Simulation summary

TaWRhNi5 (Amm2) by DFT-r2SCAN -> V/N 12.3 Å³ per atom
Ti4Mo3 (C2/m, monoclinic) by PET-OMat-S (machine-learned potential) -> V/N 16.2 Å³ per atom
Ti3Co5Al4 (Pmm2, orthorhombic), (010) in-plane biaxial strain of +4.5% by EAM (force field) (remark: doubtful: it relaxed to a cell whose proportions differ from the given one's by over 8%) -> V/N 15.2 Å³ per atom
Ag5Al2 (C2/c, monoclinic) by DFT-PBEsol -> V/N 16.2 Å³ per atom
MgCu2WN4 (I-42m), -1.5% uniaxial strain along [100] by DFT-r2SCAN -> V/N 12.0 Å³ per atom
CdSn4Se5 (I4/m, tetragonal), at 4.5 GPa by N12 -> V/N 24.1 Å³ per atom
LiLaTe2 (R-3m, rhombohedral) by AM05 -> V/N 31.0 Å³ per atom
Fe6AlGaB (P-6, hexagonal), NM calculation by MS-PBEl -> V/N 10.4 Å³ per atom